B6C3Se2S, 2D sheet by r²SCAN+rVV10 (remark: doubtful: it includes the strain energy of another functional's geometry) → energy of mixing from B2CSe and B2CS as such sheets -10.52 meV/atom
B4C2SeS, 2D sheet by LDA (remark: doubtful: the cell and its end members may not have kept one structure) → energy of mixing from B2CSe and B2CS as such sheets -6.560 meV/atom